{"compound": "4H-SiC(0001) with each outermost Si atom capped by a single OH", "system": "reaction O-H* + MoOCl4 → O-MoCl4(OH)*, slab cell with a surface area of 0.98 nm²", "method": "optB88-vdW//r²SCAN+rVV10", "remark": "r2SCAN+rVV10 missed its lab check on barriers; a lower path may exist; an electron probably moves on adsorption; on the hexagonally stacked one of this polytype's two terraces", "activation energy from the adsorbed state [eV]": 1.34}
{"compound": "amorphous Si3N4 with 4.3 NH2 and 4.3 NH per nm²", "system": "reaction N-H* + SnCl4 → N-SnCl3* + HCl, 1.16 nm² cell", "method": "optB88-vdW//r²SCAN+rVV10", "remark": "r2SCAN+rVV10 missed its lab check on barriers; its edge-sharing tetrahedra may be unusually reactive; one patch of a glass that a learned potential made; the saddle may be that of another motion; the slab has a lower form", "activation energy from the adsorbed state [eV]": 0.76, "ETS − E(separated reactants) [eV]": -0.82, "largest barrier from any local minimum along the path [eV]": 0.90}
{"compound": "clean tungsten (110) surface", "system": "reaction MoF6 → MoF5* + F* at a full inhibitor layer of acetic acid (bound by AcOH → C2H3O2* + ½ H2; 7.4 per nm²), less one molecule per cell,, slab cell with a surface area of 1.48 nm²", "method": "r²SCAN+rVV10", "remark": "not checked against measurements; the adsorbed precursor is ionized, so this holds only at about one per cell", "activation energy from the adsorbed state [eV]": 1.03}
{"compound": "H-capped Si(111) surface, one H per top-layer Si atom", "system": "reaction Si-H* + HfCl4 → Si-HfCl3* + HCl (ligand exchange on a hydrogen-ended surface), lateral cell area of 1.15 nm²", "method": "ωB97M-V//r²SCAN+rVV10", "remark": "not checked against measurements", "activation barrier relative to the adsorbed state [eV]": 2.21, "saddle-point energy relative to the separated reactants [eV]": 1.77, "backward barrier from the adsorbed products [eV]": 0.42, "max(Ej − Ei) over all states i and later states j of the reaction path, including the desorbed state [eV]": 2.21}
{"compound": "clean molybdenum (110) surface", "system": "reaction Mo(MeCp)(CO)2(NO) → Mo(MeCp)(CO)2* + NO* (Mo(MeCp)(CO)2(NO) = dicarbonyl(methylcyclopentadienyl)(nitrosyl)molybdenum), slab cell with a surface area of 1.12 nm²", "method": "r²SCAN+rVV10", "remark": "this method missed its lab check on barriers; the adsorbed molecule has a nearly broken bond", "activation energy from the adsorbed state [eV]": 1.80}
{"compound": "clean (100)-oriented TiN surface", "system": "reaction [C2H3O2]* + Zr(NMe2)4 → NMe2* + [C2H3O2]Zr(NMe2)3* (Zr(NMe2)4 = tetrakis(dimethylamido)zirconium) at a full inhibitor layer of acetic acid (bound by AcOH → C2H3O2* + ½ H2; 5.6 per nm²), slab cell with a surface area of 1.78 nm²", "method": "optB88-vdW//r²SCAN+rVV10", "remark": "not checked against measurements; a higher saddle may lie on the way; an unconfirmed saddle; its electronic state is in doubt", "activation energy from the adsorbed state [eV]": 2.16}
{"compound": "methylated amorphous SiO2 (a model of SiOCH), with 2.8 Si-CH3 and 1.4 OH per nm²", "system": "reaction OH* + triazole → C2H2N3* + H2O (triazole = 1,2,4-triazole), 1.45 nm² cell", "method": "HSE06-D3(BJ)//r²SCAN+rVV10", "remark": "r2SCAN+rVV10 missed its lab check on barriers; one patch of a glass that a learned potential made; the slab may have a lower form", "activation energy from the adsorbed state [eV]": 1.52, "ETS − E(separated reactants) [eV]": 0.48}
{"compound": "AlN(0001), with NH2 on three in four of the top Al atoms and NH3 on the rest", "system": "reaction N-H* + MoOF4 → N-MoOF3* + HF, 1.00 nm² cell", "method": "ωB97M-V//r²SCAN+rVV10", "remark": "r2SCAN+rVV10 missed its lab check on barriers; an unconfirmed saddle; includes a surface proton's move; other bonds change too; the polar slab has an unscreened field; the saddle may be that of another motion", "activation energy from the adsorbed state [eV]": 0.79}